First-principles data

Calculations on Sr<sub>2</sub>NbN<sub>3</sub> (C2/c) (start: r²SCAN) with G0W0@r²SCAN yield a minimum direct G0W0 band gap (r2SCAN starting point) of 3.63 eV and a r2SCAN-based G0W0 direct–fundamental gap difference of 0.09 eV.

With G0W0@r²SCAN, we obtain for cadmium indium sulfide (Fd-3m) (start: r²SCAN) a minimum direct G0W0 band gap (r2SCAN starting point) of 2.50 eV and a r2SCAN-based G0W0 direct–fundamental gap difference of 0.14 eV. As measured, it has a smallest direct gap of 2.62 eV (spinel, 300 K, allowed transition, optical).

Calculations on defect chalcopyrite CdAl<sub>2</sub>Te<sub>4</sub> (I-4) (start: r²SCAN) with G0W0@r²SCAN yield a minimum direct G0W0 band gap (r2SCAN starting point) of 3.08 eV and a r2SCAN-based G0W0 direct–fundamental gap difference of 0.00 eV.

Calculations on RbScS<sub>2</sub> (P6<sub>3</sub>/mmc) with G0W0@r²SCAN yield a minimum direct G0W0 band gap (r2SCAN starting point) of 4.41 eV and a r2SCAN-based G0W0 direct–fundamental gap difference of 0.85 eV.

Calculations on Sr<sub>5</sub>P<sub>8</sub> (C2/m) (start: r²SCAN) with G0W0@r²SCAN yield a minimum direct G0W0 band gap (r2SCAN starting point) of 2.17 eV and a r2SCAN-based G0W0 direct–fundamental gap difference of 0.07 eV.

Calculations on defect chalcopyrite cadmium gallium telluride (I-4) (start: r²SCAN) with G0W0@r²SCAN yield a minimum direct G0W0 band gap (r2SCAN starting point) of 2.28 eV and a r2SCAN-based G0W0 direct–fundamental gap difference of 0.00 eV.

Calculations on SrZnOTe (P6<sub>3</sub>mc) (start: r²SCAN) with G0W0@r²SCAN yield a minimum direct G0W0 band gap (r2SCAN starting point) of 3.39 eV and a r2SCAN-based G0W0 direct–fundamental gap difference of 0.00 eV.

Calculations on NaInSn<sub>2</sub> (P2<sub>1</sub>2<sub>1</sub>2<sub>1</sub>) (start: r²SCAN) with G0W0@r²SCAN yield a minimum direct G0W0 band gap (r2SCAN starting point) of 0.72 eV and a r2SCAN-based G0W0 direct–fundamental gap difference of 0.24 eV.

Calculations on Na<sub>2</sub>HgO<sub>2</sub> (I4/mmm) (start: r²SCAN) with G0W0@r²SCAN yield a minimum direct G0W0 band gap (r2SCAN starting point) of 3.52 eV and a r2SCAN-based G0W0 direct–fundamental gap difference of 0.09 eV.

Calculations on Dy<sub>2</sub>CF<sub>2</sub> (P-3m1) (start: r²SCAN) with G0W0@r²SCAN (remark: 4f levels left out) yield a minimum direct G0W0 band gap (r2SCAN starting point) of 2.31 eV and a r2SCAN-based G0W0 direct–fundamental gap difference of 0.12 eV.

With G0W0@r²SCAN, we obtain for K2NiF4-type barium orthoplumbate (start: r²SCAN) a minimum direct G0W0 band gap (r2SCAN starting point) of 3.09 eV and a r2SCAN-based G0W0 direct–fundamental gap difference of 0.55 eV.

With G0W0@r²SCAN, we obtain for Sr<sub>7</sub>HfN<sub>6</sub> (Pbcn) (start: r²SCAN) a minimum direct G0W0 band gap (r2SCAN starting point) of 2.14 eV and a r2SCAN-based G0W0 direct–fundamental gap difference of 0.00 eV.